amorphous multicomponent oxide with In, Ga and Zn cations in a mole ratio of 2:3:1, O atom (bonded to 3 In and 1 Zn; 3.13 Å from the defect) at an O vacancy (charge 0; the missing O was bonded to 3 In; nearest metals In at 1.8 Å, In at 2.0 Å, In at 2.5 Å, Zn at 3.4 Å and Ga at 3.5 Å) by HSE06 on r2SCAN geometries (remark: such values missed their lab check; a learned potential made the glass) => oxygen-17 quadrupolar coupling C_Q 1.37 MHz
amorphous In-Ga mixed oxide with a molar In-to-Ga ratio of 2:1, O atom (bonded to 3 In; 3.08 Å from the defect) at an O vacancy with one H 4.4 Å away (charge +1; as H on metal; the missing O was bonded to 1 In and 2 Ga; the metals nearest to the vacant site are Ga at 2.1 Å, Ga at 2.5 Å, In at 2.7 Å, In at 3.1 Å and Ga at 3.2 Å) by r²SCAN (remark: such values missed their lab check; a learned potential made the glass) => oxygen-17 quadrupolar coupling C_Q -2.29 MHz, EFG tensor asymmetry 0.82
amorphous In-Ga-Zn oxide (In:Ga:Zn = 2:1:2), O atom (bonded to 3 In and 1 Ga; 2.88 Å from the defect) at interstitial H (charge -1; as a hydroxyl; nearest metals In at 2.6 Å, Zn at 2.6 Å, Zn at 2.6 Å, In at 2.7 Å and In at 2.8 Å) by LAK on r2SCAN geometries (remark: such values missed their lab check; a learned potential made the glass; it may ionize in a larger cell; metals trap two of the electrons, and in HSE06 such forms are almost never as stable as charge +1) => oxygen-17 quadrupolar coupling C_Q 1.43 MHz
amorphous In-Ga-Zn oxide (In:Ga:Zn = 2:1:3), O atom (bonded to 1 In and 3 Zn; 3.44 Å from the defect) at an O vacancy (charge +2; the missing O was bonded to 3 In and 1 Zn; nearest metals In at 2.2 Å, Zn at 2.4 Å, In at 2.4 Å, In at 2.5 Å and Zn at 2.8 Å) by r²SCAN (remark: such values missed their lab check; a learned potential made the glass) => oxygen-17 quadrupolar coupling C_Q 2.15 MHz, EFG tensor asymmetry 0.79
amorphous In-Ga mixed oxide with a molar In-to-Ga ratio of 1:1, O atom (bonded to 1 In and 2 Ga at 1.85 to 2.08 Å), defect-free, quenched sample 6 by HSE06 on r2SCAN geometries (remark: such values missed their lab check; a learned potential made the glass) => oxygen-17 quadrupolar coupling C_Q 5.14 MHz
amorphous multicomponent oxide with In, Ga and Zn cations in a mole ratio of 1:4:1, O atom (bonded to 2 Ga and 1 Zn; 2.95 Å from the defect) at interstitial H (charge -1; as H on metal; nearest metals Ga at 1.7 Å, Zn at 1.9 Å, Zn at 2.6 Å, Ga at 3.1 Å and Ga at 3.3 Å) by r²SCAN (remark: such values missed their lab check; a learned potential made the glass; usually not the lowest form at this charge) => oxygen-17 quadrupolar coupling C_Q 4.55 MHz, EFG tensor asymmetry 0.74
amorphous multicomponent oxide with In, Ga and Zn cations in a mole ratio of 1:3:6, O atom (bonded to 2 In and 2 Zn; 2.77 Å from the defect) at an O vacancy holding one H (charge -1; as H on metal; the missing O was bonded to 3 In and 1 Zn; nearest metals In at 2.1 Å, Zn at 2.3 Å, In at 2.4 Å, In at 2.4 Å and In at 3.1 Å) by LAK on r2SCAN geometries (remark: such values missed their lab check; a learned potential made the glass; it may ionize in a larger cell; metals trap two of the electrons, and in HSE06 such forms are almost never as stable as charge +1) => oxygen-17 quadrupolar coupling C_Q 2.46 MHz
amorphous Ga-Zn oxide (Ga:Zn = 1:5), O atom (bonded to 1 Ga and 2 Zn at 1.79 to 2.00 Å), defect-free, quenched sample 4 by r²SCAN (remark: such values missed their lab check; a learned potential made the glass) => oxygen-17 quadrupolar coupling C_Q 5.17 MHz, EFG tensor asymmetry 0.51
amorphous Ga-Zn mixed oxide with a molar Ga-to-Zn ratio of 1:1, O atom (bonded to 3 Ga and 1 Zn; to 2 Ga and 1 Zn without the defect; 3.54 Å from the defect) at an O vacancy holding one H (charge -1; as H on metal; the missing O was bonded to 1 Ga and 3 Zn; nearest metals Zn at 1.7 Å, Zn at 1.9 Å, Ga at 2.2 Å, Zn at 2.6 Å and Ga at 3.2 Å) by LAK on r2SCAN geometries (remark: such values missed their lab check; a learned potential made the glass; metals trap two of the electrons) => oxygen-17 quadrupolar coupling C_Q 2.70 MHz
amorphous multicomponent oxide with In, Ga and Zn cations in a mole ratio of 10:1:1, O atom (bonded to 3 In; to 4 In without the defect; 2.51 Å from the defect) at an O vacancy holding two H (charge +2; as one H on metal and a hydroxyl; the missing O was bonded to 2 In and 1 Ga; nearest metals Ga at 1.8 Å, In at 2.0 Å, In at 2.3 Å, In at 3.2 Å and In at 3.5 Å) by LAK on r2SCAN geometries (remark: such values missed their lab check; a learned potential made the glass) => oxygen-17 quadrupolar coupling C_Q 5.02 MHz
amorphous multicomponent oxide with In, Ga and Zn cations in a mole ratio of 2:2:1, O atom (bonded to 1 In and 2 Ga; 2.16 Å from the defect) at interstitial H (charge -1; as a hydroxyl; nearest metals In at 2.6 Å, Ga at 2.7 Å, In at 2.8 Å, Ga at 2.8 Å and In at 2.8 Å) by r²SCAN (remark: such values missed their lab check; a learned potential made the glass; metals trap two of the electrons, and in HSE06 such forms are almost never as stable as charge +1; includes a lasting rearrangement of the glass) => oxygen-17 quadrupolar coupling C_Q -4.56 MHz, EFG tensor asymmetry 0.71
amorphous In-Ga-Zn oxide (In:Ga:Zn = 3:2:1), O atom (bonded to 2 In and 1 Ga; 2.78 Å from the defect) at an O vacancy holding two H (charge +2; as one H on metal and a hydroxyl; the missing O was bonded to 2 In and 2 Ga; nearest metals Ga at 1.7 Å, In at 2.3 Å, In at 2.4 Å, Ga at 2.6 Å and In at 3.5 Å) by LAK on r2SCAN geometries (remark: such values missed their lab check; a learned potential made the glass) => oxygen-17 quadrupolar coupling C_Q 5.79 MHz
amorphous In-Zn mixed oxide with a molar In-to-Zn ratio of 5:1, O atom (bonded to 4 In; 2.77 Å from the defect) at interstitial H (charge -1; as H on metal; nearest metals In at 1.8 Å, In at 1.9 Å, In at 3.0 Å, In at 3.5 Å and Zn at 3.6 Å) by HSE06 on r2SCAN geometries (remark: such values missed their lab check; a learned potential made the glass; usually not the lowest form at this charge) => oxygen-17 quadrupolar coupling C_Q 1.58 MHz
amorphous multicomponent oxide with In, Ga and Zn cations in a mole ratio of 1:3:2, O atom (bonded to 1 In, 1 Ga and 2 Zn; 2.83 Å from the defect) at an O vacancy (charge 0; the missing O was bonded to 2 Ga and 1 Zn; nearest metals Ga at 1.5 Å, Ga at 1.5 Å, Zn at 2.0 Å, Ga at 2.9 Å and Zn at 3.5 Å) by r²SCAN (remark: such values missed their lab check; a learned potential made the glass) => oxygen-17 quadrupolar coupling C_Q 4.04 MHz, EFG tensor asymmetry 0.64
amorphous Ga-Zn mixed oxide with a molar Ga-to-Zn ratio of 2:1, O atom (bonded to 3 Ga; 3.65 Å from the defect) at interstitial H (charge -1; as H on metal; nearest metals Ga at 1.7 Å, Zn at 1.8 Å, Ga at 2.2 Å, Zn at 3.0 Å and Ga at 3.1 Å) by HSE06 on r2SCAN geometries (remark: such values missed their lab check; a learned potential made the glass; usually not the lowest form at this charge; the sign means little, as η is near 1) => oxygen-17 quadrupolar coupling C_Q 4.24 MHz
amorphous Ga-Zn mixed oxide with a molar Ga-to-Zn ratio of 5:1, O atom (bonded to 2 Ga and 1 Zn; 2.94 Å from the defect) at an O vacancy holding two H (charge 0; as two H on metals; the missing O was bonded to 3 Ga; nearest metals Ga at 1.8 Å, Ga at 2.1 Å, Ga at 2.2 Å, Ga at 3.1 Å and Zn at 3.4 Å) by r²SCAN (remark: such values missed their lab check; a learned potential made the glass) => oxygen-17 quadrupolar coupling C_Q 4.53 MHz, EFG tensor asymmetry 0.54